Formula, Space group, Case, Functional, Remark, Calculated bandgap energy [eV]
ordered Ba0.5Sr0.5O2, P-1, "m/n superlattice, m = 2, n = 2", rSCAN, "doubtful: the cells may differ in a second way, such as a distortion that only some of them made, so their differences needn't come from the stated change", 2.90
AuAgTi2, Pmm2, "m/n superlattice, m = 1, n = 1", AM05, -, 0.00
NiTe, -, "sheet, two layers, turned 180°, Te over Ni", HSE06+D3(BJ), -, 0.00
BaAg2As2, I4/mmm, -, hybrid DFT (HSE06), -, 0.00
CaCoSi, P4/nmm, -, HSEsol, -, 0.00
Cu6PtNiCo2, Pm, -, hybrid DFT (HSE06), -, 0.00
B2 RuHf, Pm-3m, -, hybrid DFT (HSE06), -, 0.00
Nb6AlSb, Pm-3, 1 + 1 superlattice, hybrid DFT (HSE06), -, 0.00
europium hydride chloride, P4/nmm, -, hybrid DFT (HSE06), -, 1.79
SnSi3, I-42d, -, revPBE0, -, 1.73
Ga2Mg2S5, -, "2D form, parallel-stacked bilayer with S directly above non-interfacial S", HSE06+D3, -, 2.47
Na2SrSeS, P3m1, 3 + 3 superlattice, SCAN0, -, 4.42